First-principles data

rev-vdW-DF2 gives orthorhombic CuBiTeCl2 [Cmcm, no. 63] a volume of 25.6 Å³ per atom.